Computed values

| formula | symmetry | functional | energy of formation [eV per atom] |
|---|---|---|---|
| tetragonal Y2MgInC | P4/mmm | r2SCAN meta-GGA | -0.5 |
| orthorhombic Sr3Pt2Sn3 | Cmcm | r2SCAN meta-GGA | -0.9 |